When the etch step F2(g) → 2 F (each on 1 Si) (F2 breaking its F-F bond) on bare β-Si3N4(0001) (1.50 nm² cell) is calculated with r2SCAN+rVV10 (remark: the surface is metastable, as it has a lower form; charges from the smooth valence density), the summed Bader partial charge of the atoms supplied by the gas (after reaction, before product desorption) is -1.68 e.
When the etch step CH3F(g) → CH3 (on 1 O) + F (on 1 Al), with the surface's O-Al and O-Al formed, and O-Al parted (CH3F breaking its C-F bond) on amorphous-phase Al₂O₃ with a clean, unfunctionalized surface (supercell cross-section 1.11 nm²) is calculated with r2SCAN+rVV10 (remark: one patch of a glass that a learned potential made; charges from the smooth valence density), the summed Bader partial charge of the atoms supplied by the gas (transition state) is -0.11 e and the summed Bader partial charge of the atoms supplied by the gas (after reaction, before product desorption) is -0.25 e.
When the etch step (*O)3SiF + HF(g) → (*O)2SiF2 + *OH (HF breaking the Si-O back bond) on α-cristobalite SiO2(101) with 4.9 NH2 per nm² (1.63 nm² cell) is calculated with r2SCAN+rVV10 (remark: the surface is metastable, as it has a lower form; charges from the smooth valence density), the summed Bader partial charge of the atoms supplied by the gas (transition state) is -0.11 e and the summed Bader partial charge of the atoms supplied by the gas (after reaction, before product desorption) is -0.16 e.
We ran r2SCAN+rVV10 on the reaction H2 → H* + H* (dissociative adsorption) on bare monoclinic HfO2(-111) (1.31 nm² cell) (remark: charges from the smooth valence density) and found that its total Bader charge of the incoming gas-phase atoms at the transition state is -0.03 e and its total Bader charge of the incoming gas-phase atoms with the products adsorbed is 0.07 e.